rev-vdW-DF2//r2SCAN+rVV10 run on SiPh(OMe)3 adsorbed on Si0.5Ge0.5(100)-(2×1), with one H on each dimer atom, coverage 0.41 per nm², intact (remark: not checked against measurements; one random arrangement of the alloy) finished: E_ads (negative for stable adsorption) = -0.49 eV
r2SCAN+rVV10 run on HfF4(100) surface, ligand transfer F* + HCl → Cl* + HF, which hands Cl to a top Hf atom (originally bonded to 6 F), A = 1.52 nm² per surface cell (remark: not checked against measurements) finished: ΔE_ads before reaction (negative if bound) = -0.72 eV, ΔE_rxn (separated reactants → separated products) = 0.24 eV, reaction energy with products still adsorbed, relative to the separated reactants = -0.32 eV, energy to desorb the gaseous product = 0.56 eV
PBEsol run on Mg-doped, O-deficient tetragonal ZrO2 (P42/nmc) with Mg on 6.25% of cation sites and compensating vacancies on 3.12% of O sites, epitaxially strained to the (111) plane of the polar phase at +2% biaxial strain, in its own lowest-energy orientation, single Zr30Mg2O62 SQS (remark: not checked against measurements; the tetragonal cell is distorted, and is tetragonal only on average) finished: pseudocubic lattice parameter, shortest axis = 5.101 Å, length of the middle pseudocubic axis = 5.107 Å, longest pseudocubic lattice constant = 5.192 Å
r2SCAN with semicore states run on amorphous InGaZnO4 of low density (5.53 g/cm³), O atom (bonded to 1 In, 1 Ga and 1 Zn at 1.82 to 2.09 Å), defect-free, quenched sample 3 (remark: such values missed their lab check; a learned potential made the glass) finished: ¹⁷O quadrupolar coupling constant C_Q = 4.77 MHz